Calculated properties

transition-state theory on rev-vdW-DF2//r2SCAN+rVV10 predicts that the reaction HfCl4 → HfCl3* + Cl* at a full inhibitor layer of pyridine (bound by pyridine → C5H4N* + ½ H2; 4.7 per nm²), less one molecule per cell, on W(110) (clean surface) (lateral cell area 1.48 nm², under 10 Pa of gas) (remark: not checked against measurements; a higher saddle may lie on the way; the inhibitors move aside, over an unknown barrier; with estimated vibrations) has an Arrhenius activation energy E$_{a}$ with the adsorbed state as initial state, T = 250 °C of 1.70 eV, a log10(k/s⁻¹) from the adsorbed state at 250 °C of -3.3, a log10(k_−1/s⁻¹) for the reverse step at 250 °C of 10.3 and a log₁₀ of the forward reaction rate per surface site (s⁻¹) at 250 °C, back reaction ignored of -3.3.
transition-state theory on rev-vdW-DF2//r2SCAN+rVV10 predicts that the reaction [CHO2]* + HfCp(NMe2)3 → NMe2* + [CHO2]Hf(C5H5)(NMe2)2 (HfCp(NMe2)3 = (cyclopentadienyl)tris(dimethylamido)hafnium) at a full inhibitor layer of HCOOH (bound by HCOOH + OH* → CHO2* + H2O; 4.1 per nm²) on non-crystalline SiO$_{2}$ with 4.1 surface OH groups per square nanometer (lateral cell area 1.45 nm², under 10 Pa of gas) (remark: not checked against measurements; one patch of a glass that a learned potential made; the slab has a lower form; with estimated vibrations) has an Arrhenius activation energy E$_{a}$ with the adsorbed state as initial state, T = 250 °C of 1.65 eV, a log10(k/s⁻¹) from the adsorbed state at 250 °C of -6.5, a log10(k_−1/s⁻¹) for the reverse step at 250 °C of 2.7 and a log10 of the probability of reaction per gas-surface collision at 250 °C of -21.2.
transition-state theory on rev-vdW-DF2//r2SCAN+rVV10 gives the reaction Hf(NMe2)4 → C8H23HfN4* + H* (by C-H scission; Hf(NMe2)4 = tetrakis(dimethylamido)hafnium) at a full inhibitor layer of 3-hexyne (bound by hexyne → C6H9* + H*; 2.6 per nm²) on clean C54-TiSi$_{2}$(001) (lateral cell area 1.57 nm², under 10 Pa of gas) (remark: not checked against measurements; the slab has a lower form; with estimated vibrations) an Arrhenius activation energy E$_{a}$ with the adsorbed state as initial state, T = 250 °C of 1.57 eV, a log10(k/s⁻¹) from the adsorbed state at 250 °C of -7.0 and a log10 of the probability of reaction per gas-surface collision at 250 °C of -22.0.
transition-state theory on ωB97M-V//r2SCAN+rVV10 predicts that the reaction O-H* + Ru(EtCp)2 → O-Ru(EtCp)* + EtCpH (Ru(EtCp)2 = bis(ethylcyclopentadienyl)ruthenium) at a full inhibitor layer of acetylacetone (enol) (bound by Hacac + OH* → C5H7O2* + H2O; 2.0 per nm²), less one molecule per cell, on amorphous TiO2 with 4.1 OH per nm² (1.46 nm² cell, gas at 10 Pa) (remark: not checked against measurements; one patch of a glass that a learned potential made; with estimated vibrations) has an Arrhenius activation energy E$_{a}$ with the adsorbed state as initial state, T = 250 °C of 2.89 eV, a log10(k/s⁻¹) from the adsorbed state at 250 °C of -15.2, a log10(k_−1/s⁻¹) for the reverse step at 250 °C of 1.0, an Arrhenius activation energy of the gaseous product's desorption step, 250 °C of 0.86 eV, a log10[k$_{des}$(product) (s⁻¹)] at 250 °C of 10.0 and a log10 of the probability of reaction per gas-surface collision at 250 °C of -23.9.